First-principles data

an antiparallel bilayer of CdI2-type ZnCl2 on HfS2 in AbC CbA stacking, sites lettered from the bottom, anions in capitals, strained to a common lattice by optB86b-vdW (remark: not checked against measurements) => E_tot − E_tot(AbC AcB stacking) 59.32 meV per unit cell, distance from the top atomic plane of the lower layer to the bottom atomic plane of the upper layer 3.558 Å, electrostatic potential difference (vacuum above minus vacuum below) 100.2 mV
nickel disilicide (Fm-3m), In_Ni defect by PBEsol on r2SCAN geometries (remark: not checked against measurements) => solution energy of In relative to bulk In and bulk Ni 5.28 eV